{"formula": "monoclinic C6H3N5", "sg": "No. 14", "xc": "r2SCAN+rVV10", "energy offset between the first and second valence bands [eV]": 0.00}
{"formula": "monoclinic ordered Cs0.2Na0.8Br", "sg": "No. 12", "xc": "r2SCAN+rVV10", "energy offset between the first and second valence bands [eV]": 0.00}
{"formula": "monoclinic Li2P2S6", "sg": "No. 12", "xc": "r2SCAN", "energy offset between the first and second valence bands [eV]": 0.19}
{"formula": "rhombohedral CsInAl2Cl8", "sg": "No. 148", "xc": "r2SCAN+rVV10", "energy offset between the first and second valence bands [eV]": 1.16}
{"formula": "monoclinic HgAsS2Br", "sg": "No. 11", "xc": "r2SCAN+rVV10", "energy offset between the first and second valence bands [eV]": 0.09}
{"formula": "triclinic C15H10ClNO4S", "sg": "No. 2", "xc": "r2SCAN+rVV10", "energy offset between the first and second valence bands [eV]": 0.04}
{"formula": "monoclinic C14H16N2O3S", "sg": "No. 7", "xc": "r2SCAN+rVV10", "energy offset between the first and second valence bands [eV]": 0.00}
{"formula": "monoclinic C14H10CdN6O6", "sg": "No. 15", "xc": "r2SCAN+rVV10", "energy offset between the first and second valence bands [eV]": 0.00}
{"formula": "monoclinic Na3DyY2S6", "sg": "No. 12", "xc": "r2SCAN", "energy offset between the first and second valence bands [eV]": 0.00}
{"formula": "orthorhombic SeBr3Cl", "sg": "No. 31", "xc": "r2SCAN+rVV10", "energy offset between the first and second valence bands [eV]": 0.00}
{"formula": "monoclinic VO2F", "sg": "No. 9", "xc": "r2SCAN", "energy offset between the first and second valence bands [eV]": 0.06}
{"formula": "cubic KRhPbH6", "sg": "No. 216", "xc": "r2SCAN", "energy offset between the first and second valence bands [eV]": 0.83}
{"formula": "monoclinic AgSi2BO6", "sg": "No. 15", "xc": "r2SCAN", "energy offset between the first and second valence bands [eV]": 0.19}
{"formula": "triclinic C10H17N3PbS2", "sg": "No. 2", "xc": "r2SCAN+rVV10", "energy offset between the first and second valence bands [eV]": 0.05}
{"formula": "trigonal K2SnF6", "sg": "No. 164", "xc": "r2SCAN", "energy offset between the first and second valence bands [eV]": 0.00}
{"formula": "orthorhombic RbTlAu2S2", "sg": "No. 38", "xc": "r2SCAN+rVV10", "energy offset between the first and second valence bands [eV]": 0.91}
{"formula": "cubic Fr2AgScCl6", "sg": "No. 225", "xc": "r2SCAN+rVV10", "energy offset between the first and second valence bands [eV]": 0.00}
{"formula": "orthorhombic BaAg2HfSe4", "sg": "No. 23", "xc": "r2SCAN+rVV10", "energy offset between the first and second valence bands [eV]": 1.66}
{"formula": "Ba2AgP", "sg": "R3m", "xc": "r2SCAN+rVV10", "energy offset between the first and second valence bands [eV]": 0.05}
{"formula": "C15H12BF4N3O", "sg": "P-1", "xc": "r2SCAN+rVV10", "energy offset between the first and second valence bands [eV]": 0.24}
{"formula": "tetragonal CsLi2SeBr", "sg": "No. 107", "xc": "r2SCAN+rVV10", "energy offset between the first and second valence bands [eV]": 0.00}
{"formula": "K2SiS3", "sg": "C2/m", "xc": "r2SCAN+rVV10", "energy offset between the first and second valence bands [eV]": 0.02}
{"formula": "AgInAl4Se8", "sg": "C2", "xc": "r2SCAN+rVV10", "energy offset between the first and second valence bands [eV]": 0.00}
{"formula": "K3LiMo2O8", "sg": "P-3m1", "xc": "r2SCAN", "energy offset between the first and second valence bands [eV]": 0.02}